{"compound": "4H-SiC(0001), with one OH on each top Si atom", "system": "reaction O-H* + MoOCl4 → O-MoCl4(OH)*, 0.98 nm² cell, gas at 10 Pa", "method": "transition-state theory on rev-vdW-DF2//r2SCAN+rVV10", "remark": "this method missed its lab check on sticking probabilities; a lower path may exist; an electron probably moves on adsorption; on the hexagonally stacked one of this polytype's two terraces; the product can fall back, so it assumes a further step that takes 1 s; with estimated vibrations", "log10 of the net rate per site in s⁻¹, ignoring competing reactions (150 °C)": -23.1, "log10 of the net rate per site in s⁻¹, ignoring competing reactions (250 °C)": -21.5, "log10 of the net rate per site in s⁻¹, ignoring competing reactions (350 °C)": -20.4, "log10 of the net rate per site in s⁻¹, ignoring competing reactions (450 °C)": -19.6}
{"compound": "bare RuAl(110)", "system": "surface Ru atom (bonded to 6 Al and 4 Ru, and to C of the adsorbate; 0.2 Å above the adsorbate-free surface's top heavy atom) beside reacted CF3 (split into CF (on Ru) and 2 × F (on Al and Ru)), coverage 1.00 per nm²", "method": "PBEsol ΔSCF on r2SCAN+rVV10 geometries", "remark": "its lab check passed, but had no case like this; other products may be lower", "core-level Ru 3d5/2 binding-energy shift (relative to the substrate's own line) [eV]": 1.12}
{"compound": "an isolated pair of neutral Ge and Nb atoms", "system": "lowest electronic state found, spin-unrestricted", "method": "scalar-relativistic r2SCAN", "expectation value of S² (0.7 Å apart)": 0.75, "expectation value of S² (0.8 Å apart)": 0.75, "expectation value of S² (0.9 Å apart)": 0.75, "expectation value of S² (1 Å apart)": 0.75, "expectation value of S² (1.1 Å apart)": 0.75, "expectation value of S² (1.2 Å apart)": 3.76}
{"compound": "O3 adsorbed on Ru(0001) precovered with 9.8 O per nm²", "system": "1.02 nm² cell", "method": "rev-vdW-DF2", "remark": "an adsorbed state may be short-lived; it may split as it lands", "net Bader charge on the adsorbate [e]": -0.78, "work function change on adsorption [eV]": 0.17, "highest harmonic wavenumber of the adsorbate [cm-1]": 813}
{"compound": "free-standing (100) slab of nonpolar orthorhombic (Pbcn) Hf0.5Zr0.5O2 with 6 cation layers", "system": "indexed on a 4.9 × 5.7 × 5.2 Å cell, Hf and Zr in alternate planes, at +1.5% biaxial strain, bare", "method": "r2SCAN on r2SCAN+rVV10 geometries", "remark": "not checked against measurements", "surface energy (mean of both faces, relative to the equally strained crystal) [J/m2]": 1.90, "energy relative to the bulk monoclinic (P21/c) phase without strain [meV per cation]": 714.6, "energy of the equally strained crystal that it was cut from relative to the bulk monoclinic (P21/c) phase without strain [meV per cation]": 110.1, "magnitude of the difference between its faces' vacuum levels [eV]": 0.00}
{"compound": "dissociation step *WO(C2H4)Cl3 → *WOCl3 + *C2H4 on the (110) facet of W", "method": "rev-vdW-DF2", "remark": "this method puts whole depositions too far uphill; a bond is so stretched that an adsorbate may be little more than its pieces", "reaction energy (each species adsorbed separately) [eV]": -0.96}
{"compound": "face-centered cubic platinum", "system": "platinum-vacancy-assisted migration of platinum-site tungsten, path: the lowest for long-range travel", "method": "GGA-PBEsol", "remark": "this method missed its lab check", "migration volume (positive if pressure raises the barrier) [Å³]": 3.5, "slope of the migration barrier with tensile biaxial strain in the (111) plane (minimum over orientations) [meV/%]": -82, "slope of the migration barrier with tensile biaxial strain in the (111) plane (maximum over orientations) [meV/%]": -15, "slope of the migration barrier with tensile strain under uniaxial stress along [100] (minimum over orientations) [meV/%]": -121, "slope of the migration barrier with tensile strain under uniaxial stress along [100] (maximum over orientations) [meV/%]": 44}
{"compound": "bare TiN(100) slab", "system": "bis(cyclopentadienyl)dihydridomolybdenum adsorbed on a full inhibitor layer of butanethiol (bound by BuSH → C4H9S* + ½ H2; 5.6 per nm²), less one molecule per cell,, 1.78 nm² cell", "method": "optB88-vdW//r2SCAN+rVV10", "remark": "not checked against measurements; the reference layer relaxed to a lower form", "molecular adsorption energy (negative if bound) [eV]": -0.67}
{"compound": "Ir(CH2CHCCH2)(ads) → Ir(ads) + CH2CHCCH2(ads) on Ir(211)", "method": "rev-vdW-DF2", "remark": "the saddle is mainly another motion than the bond's breaking", "Ir-C distance in the transition state (breaking bond) [Å]": 2.92, "magnitude of the transition state's imaginary frequency (rigid slab) [cm-1]": 126, "net Bader charge on the adsorbate in the transition state [e]": -0.26, "zero-point correction to the forward barrier [eV]": -0.04}
{"compound": "gas-phase dissociative electron attachment e⁻ + SiMe2Br → SiMeBr⁻ + CH3", "method": "CCSD(T)//ωB97X-D3(BJ)", "remark": "not checked against measurements", "thermochemical threshold energy at 0 K [eV]": 1.36}
{"compound": "amorphous In-Ga-Zn-O (In:Ga:Zn = 5:1:3)", "system": "O atom (bonded to 1 In, 1 Ga and 1 Zn; 2.44 Å from the defect) at interstitial H (charge +1; as a hydroxyl; nearest metals Zn at 2.3 Å, In at 2.6 Å, In at 2.7 Å, In at 2.7 Å and Zn at 3.0 Å)", "method": "HSE06 on r2SCAN geometries", "remark": "such values missed their lab check; a learned potential made the glass", "quadrupole coupling C_Q of ¹⁷O [MHz]": 4.89}
{"compound": "fluorinated monoclinic HfO2(-111), with 18.3 F per nm²", "system": "surface Hf atom (bonded to 3 O and 5 F, and to N of the adsorbate; 1.6 Å below the adsorbate-free surface's top heavy atom) beside intact adsorbed Hf(NMe2)4, coverage 0.76 per nm²", "method": "r2SCAN on r2SCAN+rVV10 geometries", "remark": "the surface is metastable, as it has a lower form; a bond of the surface opens", "Bader charge of Hf (ground state) [e]": 2.71, "Bader charge of Hf (with the core hole, counting its charge) [e]": 2.80}
{"compound": "acetic acid adsorbed on a free monolayer of MoS2", "system": "coverage 0.72 per nm², intact", "method": "RPA@PBEsol//r2SCAN+rVV10", "remark": "not checked against measurements", "adsorption energy (negative if bound) [eV]": -0.24}
{"compound": "gaseous SiCl2BrI⁺", "system": "doublet, cation of: bromodichloroiodosilane", "method": "ωB97X-D3(BJ)", "zero-point energy [eV]": 0.167, "lowest harmonic wavenumber [cm-1]": 91, "highest harmonic wavenumber [cm-1]": 710}
{"compound": "gas-phase dissociative electron attachment e⁻ + In(CH2SiMe3)Cl2 → InCl2 + CH2SiMe3⁻", "method": "r2SCAN-D4//ωB97X-D3(BJ)", "remark": "not checked against measurements", "thermochemical threshold energy at 0 K [eV]": 1.81}
{"compound": "O-vacancy defect with 2 added H near the interface of amorphous SiO2 on amorphous InGaZnO4, model 2", "system": "2.3 Å into the amorphous InGaZnO4 from interface 1", "method": "HSE", "remark": "one site in one model; the defect moves or rebonds away from this site; an unsure charge correction; a lower structure may be missing; the passivant doesn't stay bonded at the defect; its depth differs with its charge; not checked against measurements", "binding energy (positive if bound) relative to 2 free H atoms (Fermi level at the VBM of amorphous InGaZnO4) [eV]": 10.65, "binding energy (positive if bound) relative to 2 free H atoms (Fermi level at mid-gap of amorphous InGaZnO4) [eV]": 8.03, "binding energy (positive if bound) relative to 2 free H atoms (Fermi level at the CBM of amorphous InGaZnO4) [eV]": 5.40}
{"compound": "bare Cu(111)", "system": "reaction C4H10O3P* + H2 → BuPO3H2 + H* at a full inhibitor layer of butylphosphonic acid (bound by BuPO3H2 → PC4H10O3* + ½ H2; 5.4 per nm²), 1.48 nm² cell", "method": "rev-vdW-DF2//r2SCAN+rVV10", "remark": "r2SCAN+rVV10 missed its lab check on layers' densities and losses; includes a rearrangement of the surface; other bonds change too; the saddle may be that of another motion; the top comes before the co-reactant splits", "activation barrier (from the adsorbed state) [eV]": 1.00}
{"compound": "Ta4 cluster on Mo(110)", "system": "lowest form found, unreacted with the surface", "method": "r2SCAN+rVV10", "remark": "this method missed its lab check", "binding energy per atom against isolated adatoms (positive if bound) [eV]": 0.65, "energy to detach one atom as an isolated adatom [eV]": 1.10, "energy per atom relative to the bulk metal [eV]": 0.58, "binding energy per atom against free atoms (positive if bound) [eV]": 7.73, "energy to split into adsorbed clusters of 2 and 2 atoms [eV]": 1.45}
{"compound": "bromellite (beryllium monoxide)", "system": "substitutional zinc on the beryllium site, charge -2", "method": "r²SCAN", "on-site force constant of Zn (softest direction) [eV/Å²]": 10.5, "on-site force constant of Zn (intermediate direction) [eV/Å²]": 11.6, "on-site force constant of Zn (stiffest direction) [eV/Å²]": 19.6}
{"compound": "wurtzite AlN co-doped with Li (12.5% of cation sites) and Ta (12.5% of cation sites)", "system": "stress-free, one quasi-random Al36Li6Ta6N48 cell", "method": "r2SCAN+rVV10", "remark": "the same calculation in HSE06 missed its lab check", "calculated band gap (counting any defect levels) [eV]": 0.31}
{"compound": "polar Pca2₁ HfO2 containing Co on 3.12% of cation sites together with compensating O-site vacancies on 1.56% of O sites", "system": "stress-free, one quasi-random Hf31CoO63 cell", "method": "r²SCAN", "remark": "not checked against measurements", "Hill bulk modulus [GPa]": 212, "Hill shear modulus [GPa]": 110}
{"compound": "gaseous SiF3(OCH2CF3)", "system": "name: trifluoro(2,2,2-trifluoroethoxy)silane", "method": "B2GP-PLYP-D3(BJ)//ωB97X-D3(BJ)", "remark": "not checked against measurements; the ion is at best metastable", "adiabatic electron affinity [eV]": -0.30, "anion vertical detachment energy [eV]": 2.45}
{"compound": "bare α-Al2O3 (0001) substrate", "system": "surface Al atom (bonded to 3 O, and to Cl of the adsorbate; 0.5 Å above the adsorbate-free surface's top heavy atom) beside reacted SiMeCl3 (split into CH3Cl2Si (on Al and O) and Cl (on Al)), coverage 0.73 per nm²", "method": "HSE06 ΔSCF on r2SCAN+rVV10 geometries", "remark": "its lab check passed, but had no case like this; other products may be lower", "core-level Al 2p3/2 binding-energy shift (relative to the substrate's own line) [eV]": -0.76}
{"compound": "coherently strained Zn on Nb(100)", "method": "GGA-PBEsol", "remark": "the same calculation in r2SCAN+rVV10 missed its lab check on wetting", "energy per atom to add monolayer 1 from the unstrained bulk metal (negative if it wets) [eV]": -0.76, "energy per atom to add monolayer 2 from the unstrained bulk metal [eV]": -0.02, "energy per atom to add monolayer 3 from the unstrained bulk metal [eV]": 0.01, "change in surface energy from the first monolayer, against the bulk metal [J/m²]": -1.13, "binding energy per atom of the first monolayer against free atoms (positive if bound) [eV]": 2.34, "energy per atom to bury the first monolayer under the substrate's top layer [eV]": 1.20}
{"compound": "reaction Al(hfac)(CH3)2* → Al(hfac)(CH3)* + CH3* on Rh(111)", "system": "hfac: hexafluoroacetylacetonate", "method": "rev-vdW-DF2", "remark": "this method missed its lab check; the barrier may be far too high, as the path may not begin at the reactant's lowest pose; the path may not begin at the reactant's pose", "energy of the transition state relative to the gas-phase reactant [eV]": -2.23}
{"compound": "Si42C10O64 model of amorphous silicon oxycarbide containing 9 at.% carbon and no hydrogen", "system": "reaction Si-C + H2O → Si-OH + H-C of one molecule with one Si-C bond, at one 1.94 Å bond picked for a low transition state, with the attacked Si bonded to 3 O and 1 C, and the leaving C to 4 Si at angles of 106°, 110° and 114° to the bond", "method": "rev-vdW-DF2 on r2SCAN+rVV10 geometries", "remark": "the same calculation in r2SCAN+rVV10 missed its lab check on reaction energies; the glass is a bond-switching model", "reaction energy (from the free gas and the empty glass, negative if favourable) [eV]": -1.02}
{"compound": "low quartz (silicon(IV) oxide)", "system": "complex formed by substitutional carbon on the oxygen site and substitutional arsenic on the silicon site, charge 0, spin 1/2, about C1 symmetry, nucleus: O with 1 Si at 1.61 Å and 1 As at 1.80 Å, 2.74 Å from the atom with the most spin", "method": "DD-PBE0 on HSE06 geometries", "isotropic ¹⁷O hyperfine coupling a [MHz]": -15.2, "axial ¹⁷O hyperfine coupling b (A∥ = a + 2b) [MHz]": -4.97, "quadrupole coupling eQVzz/h of ¹⁷O [MHz]": -6.28, "net spin on the atom (in its Voronoi cell) [electrons]": 0.027}
{"compound": "Zr3Al", "space_group": "Pm-3m", "system": "V_Zr-V_Al divacancy", "method": "r2SCAN + transition-state theory with r2SCAN vibrations", "remark": "this method missed its lab check on diffusion in compounds; a lower path may exist", "log10 of the defect's own diffusion coefficient in cm²/s at 300 °C": -18.0}
{"compound": "Σ9(771)/(-5-57)[1-10] asymmetric tilt grain boundary of fcc gold", "method": "r²SCAN", "remark": "not checked against measurements; a lower structure may exist; may depend on the cell's size", "work of separation to the crystal's plain, relaxed faces [J/m²]": 1.66}
{"compound": "gas-phase ligand exchange between MoO2I2 and BH3 to form MoH(O)2I and BH2I", "method": "ωB97X-D3(BJ)", "Mo-I distance (reacting bond in the first reactant) [Å]": 2.57, "Mo-I Mayer bond order (reacting bond in the first reactant)": 1.12, "Hirshfeld charge on the Mo in the first reactant [e]": 0.75, "B-H distance (reacting bond in the second reactant) [Å]": 1.20, "B-H Mayer bond order (reacting bond in the second reactant)": 0.98, "Hirshfeld charge on the B in the second reactant [e]": 0.18}
{"compound": "TiSi2(001)/O/TiSi2(001) sandwich structure (C54 TiSi2, 6.8 O atoms per nm²)", "system": "listed from the bottom up, close-packed rows parallel, with a the shortest axis and c the longest", "method": "r²SCAN", "remark": "an idealized interface; a lower structure may exist", "net Bader charge per area of the O [e/nm²]": -10.7}
{"compound": "tetragonal (P42/nmc) Hf0.5Zr0.5O2 with Al on 3.12% of the cation sites and Ta on 3.12% of the cation sites", "system": "stress-free, one quasi-random Hf15Zr15AlTaO64 cell", "method": "LDA", "remark": "not checked against measurements; the cell is held, and may deform if free", "mean optical permittivity": 5.38}